Computed values

Q: What does r²SCAN on HSE06 geometries give for Ca on Al's site next to F on O's site in alpha-Al2O3 (R-3c) (charge +1, spin 1/2, about C1 symmetry, nucleus: Al with 6 O at 1.85 to 1.97 Å, 1.87 Å from the atom with the most spin) (remark: the isotropic part lacks core polarization)?
A: The a<sub>iso</sub>(²⁷Al) is -11.4 MHz and the ²⁷Al anisotropic hyperfine constant b (A∥ = a + 2b) is 0.65 MHz.